First-principles data

A Si atom (in SiH3; bonded to 3 H, and to 2 O of the surface) of the adsorbed product of the step O-H* + SiH3(NSi2H6) → O-SiH3* + disilazane on hydroxylated (-111) surface of monoclinic HfO2 with 2.3 terminal and 2.3 bridging OH groups per nm² (adsorbed at an areal density of 0.76/nm²) was studied in HSE06 ΔSCF on r2SCAN+rVV10 geometries (remark: not checked against measurements; the product may have lower forms), where its core-level Si 2p3/2 binding-energy shift (relative to Si bonded to 3 H and N in gaseous SiH3(NSi2H6)) equals -0.84 eV.
A Si atom (in C2H8NSi; bonded to 2 H and N, and to N of the surface) of reacted SiH3(NMe2) (split into C2H8NSi (on Al and N) and H (on Al)) on bare AlN (10-10) substrate (adsorbed at an areal density of 1.08/nm²) was studied in HSE06 ΔSCF on r2SCAN+rVV10 geometries (remark: not checked against measurements; other products may be lower), where its core-level Si 2p3/2 binding-energy shift (relative to Si bonded to 3 H and N in gaseous SiH3(NMe2)) equals -0.33 eV.